DFT results

Task: estimate the LDA result for MgYNiCu in F-43m (on the lattice of MgScNiCu).
Answer: DOS near EF (about ±0.2 eV) 0.549 states/eV per atom, average Fermi velocity 5.756 10⁵ m/s and largest local magnetic moment (spin contribution) 0.000 μ_B

Task: estimate the PET-MAD-S 1.6 (machine-learned potential) result for Al2PAsO8 in Cmmm.
Answer: softest optical mode frequency at q = 0 (negative if unstable) 197.1 cm⁻¹

Q: What does GAM give for MgSc₂GeO₆ in P3̄m1 (+1.6% (0001) biaxial strain)?
A: The softest optical mode frequency at q = 0 (negative if unstable) is 43.19 cm⁻¹.

Task: estimate the HSE result for Ti3GeN4O2 in P1.
Answer: bulk modulus B 104 GPa

Q: What does r²SCAN give for PrNiB₂ in Amm2 (remark: not the ground state)?
A: The formation enthalpy is -0.38 eV per atom.

Q: What does r²SCAN+D4 give for InGa₃As₄ in Pmm2 ((010) biaxial strain, ε∥ = +1%, ε⊥ = 0)?
A: The energy difference ΔE with respect to the unstrained lattice is 2.495 meV atom⁻¹ and the half-trace of the in-plane stress tensor (compression negative) is 1.638 GPa.

Q: What does AM05 give for Hf₂RhCu₃ in P4mm (at p = 8 GPa)?
A: The DOS near EF (about ±0.2 eV) is 0.491 states/eV per atom.

Q: What does PET-MAD-S 1.6 (machine-learned potential) give for In₃Ga₃Sb₂AsP₃ in Cm?
A: The polycrystalline P-wave velocity is 4.430 km s⁻¹, the polycrystalline transverse sound velocity is 2.486 km s⁻¹ and the ΘD (elastic) is 278.0 K.